Calculated properties

compound & space group & case & functional & remark & result \\
\hline
amorphous MoO$_{3}$ surface bearing 4.1 OH groups per square nanometer, a model of the native oxide on Mo metal & - & reaction O-H* + HfCp(OMe)3 → O-Hf(C5H5)(OMe)2* + MeOH (HfCp(OMe)3 = (cyclopentadienyl)trimethoxohafnium), surface cell area 1.46 nm² & HSE06-D3(BJ)//r2SCAN+rVV10 & r2SCAN+rVV10 missed its lab check on barriers; from a constrained structure, not a true saddle; includes a rearrangement of the surface; one patch of a glass that a learned potential made & activation barrier from the adsorbed state 0.78 eV \\
net ALD reaction MoI$_{4}$(g) + 4/3 NH$_{3}$(g) → Mo(s) + 4 HI(g) + 2/3 N$_{2}$(g) & - & - & rev-vdW-DF2 & this method missed its lab check, putting depositions too far uphill & electronic reaction energy ΔE$_{r}$ 2.07 eV; reaction free energy at 200 °C with each gas at 1 bar 0.19 eV; reaction free energy at 300 °C with each gas at 1 bar -0.09 eV; reaction free energy at 400 °C with each gas at 1 bar -0.38 eV \\
titanium trialuminide (TiAl$_{3}$) & No. 139 & Ni on the Al site (Ni$_{Al}$), lowest of the nonequivalent sites, elemental-reference or zero-vacancy-energy bounds for the rich limits, equilibrium with other compounds disregarded & PBEsol on r2SCAN geometries & not checked against measurements & solution energy of Ni under Ti-rich conditions, relative to bulk Ni -0.07 eV; solution energy of Ni under Al-rich conditions, relative to bulk Ni 0.47 eV \\
gas-phase reaction W((CH3)3CN)2(N(CH3)2)2 → WH((CH3)3CN)2(N(CH3)2) + CH3NCH2 & - & - & optB88-vdW//PBE0-D3(BJ) & the same calculation in ωB97M-V missed its lab check on main-group barriers & single-step activation enthalpy at 298 K 188.4 kJ/mol \\
OH⁻ attack on Si(OH)$_{3}$-Cl in water leading to Si–Cl cleavage & - & reactants plus 3 explicit H2O, etchant conc. 1 M, direct non-adduct route & PBE0-D3(BJ)/SMD//B3LYP-D4 & this method missed its lab check & Gibbs energy of activation at 25 °C taken as the largest increase from the reactants or any preceding minimum 45.8 kJ/mol; decadic logarithm of the Eyring–Polanyi rate per bond in s⁻¹ at 25 °C with etchant at 1 mol dm⁻³ 4.8 \\
reaction of IrH(PF$_{3}$)$_{4}$(g) with 1/8 (CH$_{3}$)$_{3}$CNH$_{2}$(g) to give Ir(s), 4 PF$_{3}$(g), 1/2 CH$_{4}$(g) and 1/8 NH$_{3}$(g) & - & - & r2SCAN+rVV10//rev-vdW-DF2 & this method missed its lab check, putting depositions too far uphill & electronic reaction energy ΔE$_{r}$ 2.68 eV; reaction free energy at 200 °C with each gas at 1 bar -0.19 eV; reaction free energy at 300 °C with each gas at 1 bar -0.74 eV; reaction free energy at 400 °C with each gas at 1 bar -1.27 eV \\
tetragonal (P42/nmc) ZrO2 with La on 18.8% of the cation sites and compensating vacancies on 4.69% of the O sites & - & stress-free, one quasi-random Zr26La6O61 cell & r2SCAN+rVV10 & the tetragonal cell is distorted, and is tetragonal only on average; nearer to cubic than to tetragonal & mean Born dynamical charge of La 4.24 e; mean Born dynamical charge of Zr 5.38 e; mean Born dynamical charge of O -2.71 e \\
In-Ga-Zn oxide (amorphous, 2:1:3 metal atomic ratio) & - & Zn atom (neighbours O at 1.89, 1.94 and 1.96 Å; nearest metal In at 2.97 Å; 1.82 Å from the defect) at an O vacancy (charge +1; the missing O was bonded to 2 In and 2 Zn; nearest metals In at 1.8 Å, Zn at 1.8 Å, Zn at 2.4 Å, In at 2.4 Å and Zn at 3.7 Å) & HSE06 on r2SCAN geometries & a learned potential made the glass; it may ionize in a larger cell; this form is never the stable one in HSE06 & s-projected atomic spin population (PAW sphere) 0.018 electrons; atomic p spin population (PAW sphere) 0.033 electrons; spin-up minus spin-down d occupation in the atom's PAW sphere 0.015 electrons \\
slab model of the orthorhombic Pca21 HfO$_{2}$ (001) surface (free-standing, 6 cation layers) & - & polar c axis, 1 O replaced by N on the positive surface and as many H⁺ adsorbed on the negative surface per 26 Å² cell & r2SCAN+rVV10 & the same calculation in HSE06 missed its lab check; sensitive to the arrangement of H; the k-mesh can miss a band edge & bulk-based ionization potential (IP) of the positive polar face 7.43 eV; ionization energy (IE) from the bulk VBM at the face with negative polarization charge 6.87 eV \\
gas-phase adduct of Ni(CO)$_{3}$ with CH$_{3}$OH preceding oxidative addition to form NiH(CH$_{3}$O)(CO)$_{3}$ & - & spin singlet & ωB97X-D3(BJ) & - & O–H distance (bond broken in the reaction) 0.96 angstrom; bond order (Mayer) of the O–H bond broken on going from reactants to products 0.97; d(Ni–O) for the bond formed by the reaction 2.22 angstrom; Ni-O Mayer bond order (bond formed by the reaction) 0.17; d(Ni–H) for the bond formed by the reaction 2.68 angstrom; Ni-H Mayer bond order (bond formed by the reaction) 0.00 \\
diamond cubic Si & Fd-3m & Al on Si's site next to interstitial O, charge -1, C1 but nearly Cs symmetry, local vibrational mode: the 2nd highest of 2 & RPBE at r2SCAN's lattice & - & harmonic vibrational frequency (64-site supercell, single k-point) 598 cm^-1 \\
OH-terminated amorphous SiO$_{2}$ (4.1 OH nm⁻²) & - & reaction O-[C5H15N2Si]* + MoO2Cl2 → O-MoOCl2(O[C5H15N2Si])* at a full inhibitor layer of tris(dimethylamino)(methyl)silane (bound by SiMe(NMe2)3 + H* → SiC5H15N2* + C2H7N; 1.4 per nm²), surface cell area 1.45 nm² & optB88-vdW//r2SCAN+rVV10 & not checked against measurements; one patch of a glass that a learned potential made; other bonds change too; the slab has a lower form & E(adsorbed products) − E(separated reactants) -1.02 eV \\
cubic gallium antimonide & - & Ta on the Ga site (Ta$_{Ga}$) & r2SCAN+rVV10 & - & nearest-neighbour Ta–Sb distance, charge state +1 2.71 angstrom; tantalum displacement from the lattice site in the +1 charge state 0.14 angstrom; nearest-neighbour Ta–Sb distance, charge state 0 2.71 angstrom; tantalum displacement from the lattice site in the 0 charge state 0.08 angstrom \\
gas-phase reaction As(OMe)3 + NH3 → As(NH2)(OMe)2 + MeOH & - & - & ωB97M(2)//PBE0-D3(BJ) & not checked against measurements & ΔrH(298 K) 27.5 kJ/mol \\
SiBr$_{2}$Cl$_{2}$* dissociation to SiBr$_{2}$Cl* + Cl* over Si-terminated TiSi(210) (lattice constants b < c < a) & - & - & harmonic transition-state theory on RPBE//rev-vdW-DF2 & only an estimate, as no saddle converged; the reactant is unbound in this method, so this means little & log10 of the forward rate coefficient in s⁻¹ at 200 °C 7.0; log10 of the forward rate coefficient in s⁻¹ at 300 °C 7.9; log10 of the forward rate coefficient in s⁻¹ at 400 °C 8.6 \\
amorphous GaZnO_x (Ga/Zn = 1/2) & - & Zn atom (bonded to 4 O at 1.89 to 2.24 Å), defect-free, melt-quenched sample 2 & HSE06 on r2SCAN geometries & such values missed their lab check; a learned potential made the glass & zinc-67 quadrupolar coupling C_Q 32.7 MHz \\